Simulation summary

Within transition-state theory on ωB97M-V//r2SCAN+rVV10, the reaction [C4H7O2]* + HfCp(NMe2)3 → NMe2* + [C4H7O2]Hf(C5H5)(NMe2)2 (HfCp(NMe2)3 = (cyclopentadienyl)tris(dimethylamido)hafnium) at a full inhibitor layer of butanoic acid (bound by nPrCOOH + OH* → C4H7O2* + H2O; 3.4 per nm²), less one molecule per cell, on a-SiO2 slab with 4.1 surface OH per nm² (supercell area 1.45 nm², p_gas = 10 Pa) (remark: not checked against measurements; a higher saddle may lie on the way; an unconfirmed saddle; one patch of a glass that a learned potential made; the slab has a lower form; with estimated vibrations) is found to have a log10 of the surface reaction rate constant relative to the adsorbed state, k in s⁻¹, T = 250 °C of -5.9.